First-principles data

crystal  space group  method  electrons per atom (filled shells, V 3d)  band centre from the valence band top (filled shells, V 3d) [eV]  electrons per atom (filled shells, F 2p)  band centre from the valence band top (filled shells, F 2p) [eV]
SrV₂F₆  P-31m, no. 162  r2SCAN+U  3.4  -0.75  5.7  -6.22